First-principles data

compound  symmetry  case  functional  result
w-boron nitride  -  +1.5% equibiaxial strain in (0001)  PBE+D3(BJ)  E_strain 8.094 meV atom⁻¹; average in-plane normal stress (+ tensile, − compressive) 15.13 GPa
CdLu2S4 thiospinel  -  -0.8% equibiaxial strain in (001)  r2SCAN  E_strain 0.917 meV atom⁻¹; average in-plane normal stress (+ tensile, − compressive) -0.631 GPa
chromatite (calcium chromate)  -  +0.75% equibiaxial strain in (001)  PBE  E_strain 0.367 meV atom⁻¹; average in-plane normal stress (+ tensile, − compressive) 0.842 GPa
SnZr2HfO8  Amm2, no. 38  under +6.75% shear between [001] and [100]  PET-OMat-S (machine-learned potential)  E_strain -0.263 meV atom⁻¹; τ 0.415 GPa